r2SCAN+rVV10 run on single Co adatom on the Al_0.75Ag_0.25 top layer of Al(111) (remark: not checked against measurements; a lower site may have been missed; the adatom is metastable, as it's lower once it enters or rearranges the surface; functionals disagree on its spin; the added element's arrangement is assumed) finished: hopping diffusion barrier in the easiest direction = 0.359 eV, barrier for exchange with a surface atom = 0.642 eV
RPBE run on single H adatom on the Ir(100) surface (remark: the same calculation in r2SCAN+rVV10 missed its lab check on barriers) finished: hopping diffusion barrier in the easiest direction = 0.100 eV